## the gas-phase reaction Ru(acac)2(CO)2 → Ru(acac)(CO)2 + acac, acac: acetylacetonato
a collision-limit estimate on ωB97M(2)//PBE0-D3(BJ) results
remark: not checked against measurements
log10(k∞,max/s⁻¹) at 200 °C: -15.2
log10(k∞,max/s⁻¹) at 300 °C: -8.7
log10(k∞,max/s⁻¹) at 400 °C: -4.2

## amorphous InGaZnO4 (cooled at 270 K/ps), O atom (bonded to 1 In, 1 Ga and 1 Zn at 1.87 to 2.14 Å), defect-free, quenched sample 8
r²SCAN results
remark: such values missed their lab check; a learned potential made the glass
oxygen-17 quadrupolar coupling C_Q: 5.24 MHz
η (EFG): 0.88

## Ti(HBr)(NH)Br(ads) → Ti(NH)Br(ads) + HBr(ads) on mixed-terminated (N/Ti) TiN(100)
rev-vdW-DF2 results
remark: this method missed its lab check; freeing the products takes more than this barrier; a reactant or product has no intact minimum
activation barrier relative to the adsorbed reactant: 0.13 eV

## amorphous In-Ga-Zn-O (In:Ga:Zn = 2:1:1), Zn atom (bonded to 4 O at 1.88 to 2.24 Å), pristine structure from quench run 6
LAK on r²SCAN geometries results
remark: such values missed their lab check; a learned potential made the glass
⁶⁷Zn quadrupolar coupling constant C_Q: 36.7 MHz

## amorphous In-Ga-Zn-O (In:Ga:Zn = 1:1:2), O atom (neighbours Zn at 1.96 Å (which has 4 O), Zn at 2.07 Å (4 O), In at 2.08 Å (5 O), In at 2.15 Å (5 O); 2.89 Å from the defect) at interstitial H (charge -1; as H on metal; nearest metals Ga at 1.6 Å, Zn at 2.1 Å, Zn at 3.0 Å, In at 3.2 Å and Zn at 3.3 Å)
r²SCAN ΔSCF results
remark: not checked against measurements; a learned potential made the glass; usually not the lowest form at this charge; includes a lasting rearrangement of the glass; without the cell's charged background, about 0.2 eV higher per unit of positive charge
ΔBE(O 1s) relative to the O mean in the defect-free film: 0.07 eV

## atomic N on NH-precovered Ir(111) (5.8 NH/nm²), cell cross-section 1.03 nm^2
rev-vdW-DF2 results
net Bader charge of the adsorbate: -0.75 e
work function change upon adsorption, ΔΦ: 0.05 eV
highest adsorbate normal-mode frequency (harmonic approximation): 558 cm-1

## CoSi2(111) (bare, Si-Co-Si termination), surface Si atom (bonded to 3 Co and Si, and to N of the adsorbate; 0.1 Å above the adsorbate-free surface's top heavy atom) beside intact adsorbed HfCp(NMe2)3, coverage = 0.91/nm2
r²SCAN ΔSCF on r²SCAN+rVV10 geometries results
remark: its lab check passed, but had no case like this
binding energy Eb of the silicon 2p3/2 level with respect to the Fermi energy after calibration to one experimental line: 99.38 eV
Si 2p3/2 binding energy shift relative to the substrate peak: -0.01 eV
initial-state term of ΔEB(Si 2p3/2) relative to the substrate line: -0.03 eV
Si 2p3/2 final-state shift vs. the substrate line: 0.02 eV

## β-Si3N4(0001) slab terminated by 6.0 NH2 and 6.0 NH per square nanometer of surface, surface N atom (bonded to 2 H, and to Si of the adsorbate; accepting an H bond from N, donating an H bond to N; 0.9 Å above the adsorbate-free surface's top heavy atom) beside reacted SiCl2 (turned into Cl2H2NSi (with NH2 from the slab, on Si)), coverage = 0.67/nm2
r²SCAN+rVV10 results
remark: other products may be lower
N–H bond length: 1.01 Å
N–Si bond length to the adsorbate: 1.71 Å
H···acceptor distance of the hydrogen bond accepted from N: 2.22 Å
H···N distance of the donated hydrogen bond: 2.34 Å

## Co substituting for Al at the Σ5 (310)[001] symmetric tilt grain boundary in CsCl-type NiAl, 1.29 solute atoms per nm²
PBEsol + Landauer transport results
remark: the same calculation in r2SCAN missed its lab check on pure metals' clean boundaries; the functionals differ widely on the added resistance; what a magnetic solute adds depends strongly on the functional; may not be converged
spin-up specific resistance: 1.09 fΩ m²
spin-down specific resistance: 1.54 fΩ m²

## the aqueous cleavage of the Si-Ge bond of Si(OH)3-GeH3 (a cluster model of SiGe) by water, 3 further explicit waters, in pure water, associative path
LC-ωPBE-D3(BJ)/SMD//B3LYP-D4 results
remark: this method missed its lab check; in ωB97M-V/SMD it lies below a neighboring minimum, so is no barrier from that side
G_rel of the 1st TS (forming Si–O bond, 25 °C, zero at separated reactants): 59.3 kJ mol⁻¹
ΔG‡ for H transfer via TS3 measured from the separated reactants at 25 °C: 55.1 kJ mol⁻¹

## reaction Ru(chd)(CO)3(g) + SiHCl3(g) → RuSi(s) + C6H6(g) + 3 CO(g) + 3 HCl(g), chd: 1,3-cyclohexadiene
rev-vdW-DF2 results
remark: this method missed its lab check, putting depositions too far uphill
reaction energy (electronic): 3.63 eV
ΔG at 200 °C with each gas at 1 bar: -0.08 eV
ΔG at 300 °C with each gas at 1 bar: -0.77 eV
ΔG at 400 °C with each gas at 1 bar: -1.45 eV

## amorphous HfO2 bearing 6.7 OH groups per square nanometer, C atom (bonded to 3 H and C; one of 2 alike) of intact adsorbed acetylacetone (enol), coverage = 0.84/nm2
PBEsol ΔSCF on r²SCAN+rVV10 geometries results
remark: not checked against measurements; one small patch, and a learned potential made the glass
carbon 1s core-electron binding energy shift (ΔCEBE) relative to the C site bonded to 3 H and one C in gaseous H(acac), 1.50 Å from its non-hydrogen neighbor: -1.03 eV

## gas-phase reaction Zr(NMe2)4 + HF → ZrF(NMe2)3 + HNMe2
r²SCAN-D4//PBE0-D3(BJ) results
remark: not checked against measurements; the reactants first form a complex; the barrier from the reactants' complex may be much higher
one-step enthalpic barrier at 298 K, measured from the isolated reactants: -61.1 kJ mol⁻¹

## gas-phase ion-pair formation e⁻ + MgHEt → MgH⁺ + C2H5⁻ + e⁻
PBE0-D3(BJ)//ωB97X-D3(BJ) results
remark: not checked against measurements
thermodynamic threshold energy at 0 K: 9.68 eV

## gaseous tetraethoxysilane (Si(OEt)4), Si atom (bonded to 4 O), one molecule in free space
r²SCAN+rVV10 results
d_min(Si–O): 1.62 Å
length of the longest silicon–oxygen bond: 1.63 Å

## the gas-phase reaction Al(N(CH3)2)F2 → AlF2 + N(CH3)2
a collision-limit estimate on r²SCAN-D4//PBE0-D3(BJ) with Lindemann falloff results
remark: not checked against measurements
log10 of the upper limit to the rate constant in s⁻¹ at 300 °C in 100 Pa of N2: -13.3

## single Mo adatom on the Cu(100) surface whose outermost layer is one-quarter Ta
r²SCAN+rVV10 results
remark: not checked against measurements; a lower site may have been missed; the adatom is metastable, as it's lower once it enters or rearranges the surface; it may sink or react before it hops; the adatom is partly embedded, or the surface buckles under it; the added element's arrangement is assumed
surface migration energy by the hopping mechanism, easiest direction: 1.152 eV
exchange-mechanism migration barrier of the adatom at the surface: 0.276 eV

## heavily doped InGaZnO4 (R3m) in which 1.4×10²¹ niobium atoms per cm³ replace 11.1% of the indium atoms, crystalline, Ga and Zn in distinct layers, ordered neutral dopants, lattice constants fixed at pristine r2SCAN values, dopant site symmetry m, SOC neglected
HSE06 on r²SCAN geometries results
remark: not checked against measurements; another form is close in energy, and other methods may prefer it
εF − εc for the undoped host with a jellium background at matched electron concentration: 1.374 eV

## MoF5 on the (321) surface of molybdenum
rev-vdW-DF2 results
remark: some starts fell apart, so it may be short-lived
change in zero-point energy upon adsorption: 0.02 eV
net Bader charge of the adsorbate: -1.70 e
change in work function due to adsorption of one adsorbate per 1.11 nm²: 0.98 eV
highest adsorbate normal-mode frequency (harmonic approximation): 597 cm-1

## dissociation of Al(CH3CH(CH2)CH3)Cl* into Al(CH3CH(CH2)CH3)* and Cl* on Al/Co-terminated CoAl(110)
optB88-vdW//rev-vdW-DF2 results
remark: the same calculation in rev-vdW-DF2 missed its lab check
activation barrier relative to the adsorbed reactant: 0.19 eV

## lone aluminum (Al) atom on free-standing monolayer h-BN with an isolated B vacancy, lattice stretched 2% in both in-plane directions, adsorption site, 71-atom periodic sheet
HSE06+rVV10 on r²SCAN+rVV10 geometries results
highest occupied molecular orbital (HOMO) energy with respect to the vacuum on the atom's side of the sheet: -6.57 eV
E_LUMO − E_vac (atom side): -1.12 eV

## Pt substituting for N in free-standing single-layer h-BN
rev-vdW-DF2 results
remark: depends on the cell's size; not checked against measurements
formation energy when neutral (from fcc Pt and N2 gas): 6.35 eV

## amorphous In-Ga-Zn-O (In:Ga:Zn = 1:4:1), Ga atom (bonded to 4 O; 3.99 Å from the defect) at an O vacancy holding one H (charge -1; as H on metal; the missing O was bonded to 3 Ga; nearest metals Ga at 1.8 Å, Ga at 2.0 Å, Ga at 2.3 Å, In at 2.8 Å and Ga at 2.9 Å)
r²SCAN results
remark: such values missed their lab check; a learned potential made the glass; metals trap two of the electrons, and in HSE06 such forms are almost never as stable as charge +1; includes a lasting rearrangement of the glass
C_Q (e²qQ/h) of ⁷¹Ga: -9.2 MHz
η (EFG): 0.71

## HCl/TiSi(210) (Si termination, lattice parameters b < c < a)
optB88-vdW//rev-vdW-DF2 results
remark: the same calculation in rev-vdW-DF2 missed its lab check on binding energies
harmonic ΔG_ads at 200 °C, 10 Pa: 0.53 eV
harmonic ΔG_ads at 300 °C, 10 Pa: 0.73 eV
harmonic ΔG_ads at 400 °C, 10 Pa: 0.93 eV